Simulation summary

Q: What does HISS give for V_O defect in the interface region of Al$_2$O$_3$ on Al$_{0.25}$Ga$_{0.75}$N(0001) (1.1 Å into the amorphous Al2O3 from interface 2, the N face, (000-1), of Al0.25Ga0.75N against Al2O3, at a site bonded to 3 Al) (remark: one site in one model; a nearby site is lower; a lower state of another sort isn't counted; the defect moves or rebonds away from this site; a lower structure may be missing; the same calculation in HSE06 missed its lab check)?
A: The effective correlation energy U_eff at charge state +1 is -0.36 eV.

Q: What does r²SCAN give for Ti-site Mn (Mn$_\text{Ti}$) in anatase titanium dioxide?
A: The Bader charge of the Mn atom in charge state +3 is 2.13 e, the Bader charge of the Mn atom in charge state 0 is 2.05 e and the Bader charge of the Mn atom in charge state -1 is 1.90 e.

Q: What does scalar-relativistic r2SCAN give for an isolated pair of neutral F and Ta atoms (lowest electronic state found, head-on collision, by centre-of-mass energy) (remark: not checked against measurements; lacks spin-orbit coupling, which matters here)?
A: The r$_{min}$(E = 1 eV) is 1.375 Å, the r$_{min}$(E = 3 eV) is 1.338 Å, the r$_{min}$(E = 10 eV) is 1.246 Å, the r$_{min}$(E = 30 eV) is 1.099 Å and the r$_{min}$(E = 100 eV) is 0.888 Å.

Task: estimate the r²SCAN result for an In atom (bonded to 5 O at 2.02 to 2.35 Å) in InGaZnO$_4$ in a low-density amorphous state at 5.24 g/cm³ (defect-free, quenched sample 5) (remark: such values missed their lab check, which had only other elements; a learned potential made the glass).
Answer: ¹¹⁵In quadrupolar coupling constant C_Q 235 MHz and asymmetry parameter η of the electric field gradient tensor 0.51

Task: estimate the transition-state theory on rev-vdW-DF2//r2SCAN+rVV10 result for the reaction aniline → NHPh* + H* (by N-H scission) on hydroxylated (0001) face of hexagonal La$_2$O$_3$ at an areal OH density of 10.0 nm⁻² (1.20 nm² cell, gas at 10 Pa) (remark: this method missed its lab check on sticking probabilities; includes a rearrangement of the surface; the slab has a lower form; the surface has many forms, and lower ones may exist; with estimated vibrations).
Answer: decadic logarithm of the rate coefficient in s⁻¹ for reaction out of the adsorbed state at 250 °C 10.4

Task: estimate the PBEsol (partly with r2SCAN force constants) + T-matrix and Boltzmann transport result for Al-site Cu (Cu$_\text{Al}$) in zinc blende aluminum phosphide in F$\bar{4}$3m, #216 (charge -2, no free-carrier scattering, 1e20 defects/cm³) (remark: the same calculation in r2SCAN missed its lab check on dopants that give free carriers; the defect's scattering is probably a little low).
Answer: κ$_L$ (300 K, defect IFC perturbation only) 66.7 W m⁻¹ K⁻¹

Q: What does HSE06 give for hexagonal wurtzite AlN containing indium on 25% of cation sites, arranged as whole columns along [0001] (stress-free, Al36In12N48 cell)?
A: The c-axis longitudinal acoustic velocity with piezoelectric stiffening is 8.98 km s⁻¹.

Q: What does ωB97X-D3(BJ) give for gaseous SeI (name: selenium monoiodide)?
A: The selenium–iodine distance is 2.425 Å.

Task: estimate the transition-state theory on r2SCAN+rVV10 result for the reaction SiH4(g) + Cl* → H* + SiH3Cl(g) (exchange with a surface group; the two bonds swap partners) at a surface Si atom on Cl-covered Si(001)-2×1, with one Ge atom just under the site (2.36 nm² cell) (remark: not checked against measurements).
Answer: log10 of the number of barrier crossings per second per free site from the gas at 1 Torr, 400 °C -8.4, log10 of the number of barrier crossings per second per free site from the gas at 1 Torr, 600 °C -5.8, log10 of the number of barrier crossings per second per free site from the gas at 1 Torr, 800 °C -4.1 and log10 of the number of barrier crossings per second per free site from the gas at 1 Torr, 1000 °C -2.9

Q: What does RPBE on r2SCAN+rVV10 geometries give for one Rh adatom on 6% biaxially tensile-strained free-standing monolayer 1H-MoS$_2$ with two S vacancies, one on each face, as near as they can be (remark: the same calculation in r2SCAN+rVV10 missed its lab check)?
A: The binding energy at the global-minimum site with respect to the free atom, positive if bound is 5.14 eV, the penetration transition-state energy vs. free atom is -4.68 eV, the most favorable site energy, adatom on the perfect sheet as reference is -2.37 eV and the transition-state energy for passing through the sheet, relative to an adatom on the pristine sheet is -1.91 eV.

Q: What does HSE06 on r2SCAN geometries give for an In atom (neighbours O at 2.07, 2.13, 2.17, 2.26, 2.34 and 2.35 Å; nearest metal Ga at 2.96 Å; 4.66 Å from the defect) at an O vacancy (charge +1; the missing O was bonded to 4 Zn; nearest metals Zn at 1.8 Å, Zn at 1.9 Å, Zn at 2.0 Å, Zn at 3.0 Å and Zn at 3.3 Å) in amorphous 1:1:4 indium-gallium-zinc oxide (remark: not checked against measurements; a learned potential made the glass; it may ionize in a larger cell; this method's Ga and In couplings were 30 to 70% too small in two measured radicals; the isotropic part lacks core polarization; this form is never the stable one in HSE06)?
A: The isotropic hyperfine constant A$_{iso}$ of ¹¹⁵In is 154 MHz, the smallest-magnitude principal value of the ¹¹⁵In hyperfine tensor is 153 MHz, the middle eigenvalue of the In-115 hyperfine matrix (ordered by magnitude) is 153 MHz and the A$_{max}$(¹¹⁵In) (hyperfine principal value of largest magnitude) is 157 MHz.

Q: What does r2SCAN+rVV10 give for polar orthorhombic ZrO$_2$ (space group 29) with cation-site Sr at 3.12% and compensating O vacancies on 1.56% of the O sublattice (stress-free, one quasi-random Zr31SrO63 cell, uniform polarization reversal through the tetragonal structure)?
A: The average displacement of the anions with respect to the cations is 0.527 Å and the anion effective charge Z$_{eff}$ averaged over its displacement is -1.97 e.

Task: estimate the PBE0-D3(BJ)//ωB97X-D3(BJ) result for the gas-phase dissociative electron attachment e⁻ + GeHMeCl2 → GeHMeCl⁻ + Cl (remark: not checked against measurements).
Answer: thermochemical onset at 0 K 2.11 eV

Task: estimate the transition-state theory on optB88-vdW//r2SCAN+rVV10 (no better than guessing on published processes) result for the initial uptake of WCl5 after the inhibitor aniline (100 Pa; a layer with a one-molecule gap in each cell wherever it stays) on bare W(110) versus amorphous SiO2 with 4.1 OH per nm² (precursor at 10 Pa) (remark: r2SCAN+rVV10 missed its lab check on sticking probabilities; first steps on ideal surfaces, not a film's selectivity; one patch of a glass that a learned potential made; the slab has a lower form; this approach missed its lab check on selectivity; uptake on W(110) may be too high).
Answer: log10 of the W(110)/SiO$_2$ uptake rate ratio at 250 °C 0.1, log10 of the W(110)/SiO$_2$ uptake rate ratio at 400 °C 0.7 and log10 of the W(110)/SiO$_2$ uptake rate ratio at 550 °C 1.2

Task: estimate the HSE06-D3(BJ)//r2SCAN+rVV10 result for tricarbonyl(2,3-dimethylbutadiene)ruthenium adsorbed on amorphous MoO3 with 4.1 OH per nm² (a model of molybdenum's native oxide) (1.46 nm² cell) (remark: not checked against measurements; an electron probably moves on adsorption; one patch of a glass that a learned potential made).
Answer: non-dissociative adsorption energy (negative if bound) -0.85 eV

Task: estimate the HSE06 result for Cl_O in amorphous In-Ga-Zn-O (In:Ga:Zn = 1:3:6) (remark: a learned potential made the glass; not checked against measurements).
Answer: σ(ΔE$_{rxn}$) over sites for filling V_O from ½Cl$_2$ (q = 0 → +1, E$_F$ = E$_C$) 0.76 eV and σ(ΔE$_{rxn}$) over sites for filling V_O from ½Cl$_2$ (q = +2 → +1, E$_F$ = E$_C$) 0.58 eV

Q: What does rev-vdW-DF2 give for the SiCl$_3$CH$_2$CHCH$_2$* → SiCl$_2$CH$_2$CHCH$_2$* + Cl* step on the Si-terminated RhSi(011) slab (MnP prototype, axes b < a < c) (remark: this method missed its lab check)?
A: The E$_a$ from the adsorbed reactant is 0.94 eV and the E$_{TS}$ − E(gas-phase reactant) is -0.15 eV.

Q: What does r2SCAN+rVV10 give for a 5-atom nickel nucleus on the clean monoclinic HfO$_2$($\bar{1}$11) surface (lowest heaped or upright form) (remark: the program warned about an electronic state)?
A: The smallest Ni-Ni separation within the cluster is 2.26 Å, the nearest-neighbour distance to surface O is 1.87 Å, the net atomic charge summed over the cluster, Bader method is 0.32 e, the sum of the Hirshfeld spin moments of the cluster atoms is 2.4 Bohr magnetons and the metal–support adhesion energy of the whole cluster, with the free cluster held in its adsorbed shape (positive if bound) is 5.80 eV.

Q: What does PBE0-D3(BJ)/SMD//B3LYP-D4 with 12 explicit outer waters give for the one-electron reduction of [Fe(C$_2$O$_4$)(H$_2$O)$_4$]⁺ to [Fe(C$_2$O$_4$)(H$_2$O)$_4$] in aqueous solution (ligand, in any protonation state: oxalate) (remark: the method's mean absolute error on like measurements is 0.19 V)?
A: The standard reduction potential vs. SHE is 0.66 V.

Q: What does r2SCAN + Boltzmann transport with electron-phonon scattering give for RhGe in Pnma (axes b < a < c) (remark: this method missed its lab check on Hall coefficients for a constant mean free path; so anisotropic that a polycrystal's value can lie far from the mean)?
A: The initial slope dρ_H/dB of the ordinary Hall resistivity for B ∥ a at 295 K (negative if electron-like) is 4.21 ×10⁻¹⁰ m³/C, the ordinary R$_H$ (B ∥ b, B → 0, 295 K) is 2.55 ×10⁻¹⁰ m³/C, the ordinary weak-field Hall coefficient at 295 K with the field along the c axis (negative for electron-like carriers) is 4.80 ×10⁻¹⁰ m³/C, the ordinary R$_H$ at 295 K (low-field limit, directional average, negative if electron-like) is 3.85 ×10⁻¹⁰ m³/C and the μ$_{Hall}$ (295 K, e-ph scattering only, from direction-averaged quantities) is 9.0 cm² V⁻¹ s⁻¹.

Task: estimate the rev-vdW-DF2 result for Mo(110) with adsorbed Al(CH$_3$)F (remark: this method missed its lab check; some starts fell apart, so it may be short-lived).
Answer: formation energy w.r.t. Al(s) + CH$_4$(g) + HF(g) + H$_2$(g) -2.08 eV

Q: What does r²SCAN give for an isolated [111] nanowire with a diameter of 0.44 nm, made of zirconium nitride (ZrN) in Fm$\bar{3}$m, #225 (10 atoms per repeat, as Zr5N5) (remark: magnetic here, unlike the bulk, perhaps spuriously)?
A: The largest atomic moment, m$_{max}$ is 0.18 Bohr magnetons, the lowest site magnetic moment (largest moment taken as positive) is -0.03 Bohr magnetons and the Σμ_i over all atoms in the 10-atom cell is 0.42 Bohr magnetons.

Q: What does ωB97X-D3(BJ) give for gaseous Hf(NMe2)3(NEtMe)⁻ (doublet, anion of: tris(dimethylamido)(ethylmethylamido)hafnium) (remark: the ion is at best metastable)?
A: The Hirshfeld partial charge on hafnium is 0.50 e, the lowest net charge (Hirshfeld) on an individual dimethylamide ligand is -0.42 e, the maximum dimethylamido ligand charge (Hirshfeld) is -0.34 e, the net charge on the NEtMe moiety from Hirshfeld population analysis is -0.34 e, the unpaired spin population on hafnium from Hirshfeld analysis is 0.70 and the lowest integrated Hirshfeld spin density on a dimethylamido (NMe2) ligand is 0.03.

Q: What does r²SCAN give for β-Ga2O3 (C2/m) with Ce on 4.17% of the Ga sites (1.6×10²¹ cm⁻³) (periodic array of neutral dopants, site beside 6 O, at the undoped r2SCAN lattice, site symmetry m, no spin-orbit coupling) (remark: not checked against measurements; dopant states pin the Fermi level, so the carrier count is an estimate)?
A: The impurity scattering potential for electrons (rms matrix element times cell volume) at q = 0.67 Å⁻¹ and 1.21 eV from the conduction band edge is 39 eV Å³.